{"formula": "AlLiSiO4", "sg": "I-4, no. 82", "case": "pair: Al Si", "xc": "PET-MAD, in a cluster expansion on structures that the potential relaxed and DFT didn't", "remark": "or higher", "complete disordering temperature (MLIP-based cluster expansion) [K]": 4000}
{"formula": "LiMnNiSi", "sg": "F-43m", "case": "pair: Li Mn", "xc": "PET-OMATPES, in a cluster expansion on structures that the potential relaxed and DFT didn't", "remark": "or higher", "complete disordering temperature (MLIP-based cluster expansion) [K]": 4000}
{"formula": "Sr2Eu2Sb2O", "sg": "I4/mmm", "case": "pair: Eu Sr", "xc": "PET-OMATPES, in a cluster expansion on structures that the potential relaxed and DFT didn't", "remark": "or higher", "complete disordering temperature (MLIP-based cluster expansion) [K]": 4000}
{"formula": "Cu3Zn(OH)6Cl2", "sg": "R-3m", "case": "pair: Cu Zn", "xc": "PET-OMATPES, in a cluster expansion on structures that the potential relaxed and DFT didn't", "remark": "or higher", "complete disordering temperature (MLIP-based cluster expansion) [K]": 4000}